Within HSE, Al1 Cd2 K1 S4 (No. 121) is found to have an atomic volume of 25.1 A^3/atom.
Within Tersoff (force field), zinc-blende Si0.5Ge0.5 (uniaxial [001] strain of +1.2%) is found to have an atomic volume of 21.4 A^3/atom.
Sr2ScSbO6 (C2/m) was studied in DD-RSH-CAM+SOC, where its computed energy gap equals 7.50 eV.
Hf1 Nb2 (No. 63) (fixed TiNb2 cell) was studied in r²SCAN, where its average nearest-neighbor distance equals 2.665 angstrom and its average distance from the Hf site to its 14 nearest neighbors equals 3.050 angstrom.
Au2 Cu1 (No. 140) was studied in DFT-LDA, where its atomic volume equals 15.2 A^3/atom.
Within HISS, MnPt2Ni2 (C2/m) (remark: doubtful) is found to have an atomic volume of 14.2 A^3/atom.
Within rVV10, Pb7 Sn1 Te8 (No. 123) is found to have a harmonic average of the effective mass of holes over crystal directions of 0.083 m0.
S3 Se3 V1 Zr2 (No. 156) was studied in HSE, where its magnetization M equals 0.11 Bohr magnetons per atom.
Within PET-OMAD-S (machine-learned potential), I6 Ir1 Li1 Rb2 (No. 164) is found to have an atomic volume of 38.2 A^3/atom.
Al1 B2 N3 (No. 36) (at 4 gigapascals) was studied in MN12-SX, where its computed energy gap equals 5.92 eV.
Within GGA-PBEsol, ordered MgS0.25Se0.75 (No. 221) (uniaxial [110] strain of -1.6%) is found to have a computed direct band gap of 1.812 eV.
Within PET-OMat-S (machine-learned potential), Hf3 S2 Se4 Te2 Zr1 (No. 8) (remark: doubtful: it includes the strain energy of another functional's geometry) is found to have a Zr2SSe2Te–Hf2SSe2Te mixing energy (Pm endmembers as reference) of 1.086 meV per atom.
Within GGA-PBEsol, Ba2 Ca1 Te3 (No. 164) is found to have a formation energy from the elements of -1.72 eV atom⁻¹.
Within r²SCAN+SOC, Mg1 Pd1 Pt1 Ti1 (No. 216) is found to have an electronic DOS in a window of about ±0.2 eV centered on the Fermi energy of 0.719 states/eV per atom and an average Fermi velocity of 3.769 10⁵ m/s.
Within r²SCAN+D3(BJ), 1T-HfS2 (No. 164) is found to have a lowest zone-center optical phonon frequency (negative if imaginary) of 157.9 cm-1, a lattice thermal conductivity at 300 K, averaged over x, y and z of 14.07 W/m-K, a phonon thermal conductivity perpendicular to the c-axis at 300 K of 19.75 W/m-K and an average κL at 300 K (isotopically pure) of 14.18 W/m-K.
Within SevenNet-0 (machine-learned potential), B1 Ba1 Se3 (No. 1) is found to have an atomic volume of 29.8 A^3/atom.